Sc4GaC2Bi in P-6m2
functional: BEEF-vdW
remark: doubtful: it includes the strain energy of another functional's geometry
formation energy: -0.62 eV per atom

RuNiGeSi in P2_1
functional: SevenNet-0 (machine-learned potential)
formation energy: -0.46 eV per atom

CdZnHg2STe3 in Amm2
functional: r²SCAN
formation energy: -0.39 eV per atom

Mg4HfZr3Rh4Ga4 in P-43m
functional: WC
remark: doubtful: it includes the strain energy of another functional's geometry
formation energy: -0.56 eV per atom